DFT results

1. γ-lead tetragermanate: DFT-r2SCAN bulk modulus 119 GPa
2. Ca3CoNb2O9 (space group P21/c): DFT-r2SCAN bulk modulus 159 GPa